Computed values

Formula & Space group & System & Functional & Remark & Specific surface energy [J/m^2] \\
\hline
orthorhombic RuIrCo4 (010) & Amm2 & 7.8 Å thick layer & SevenNet-0 (machine-learned potential) & - & 2.63 \\
tetragonal W4Mo5 (110) & I4/mmm & 6.7 Å thick layer & LDA & doubtful: it includes the strain energy of another functional's geometry & 3.46 \\